DFT results

protonolysis reaction B(CH3)2(OCH3)(g) + CH3OH(g) → B(CH3)(OCH3)2(g) + CH4(g) / ωB97X-D3(BJ) / R_B–C (reacting bond in reactant 1): 1.58 angstrom / B–C Mayer bond order in the first reactant (reacting bond): 1.18 / Hirshfeld atomic charge on boron in reactant 1: 0.22 e / H–O interatomic distance for the bond undergoing reaction in the second reactant: 0.96 angstrom / H–O Mayer bond order in the second reactant (reacting bond): 0.98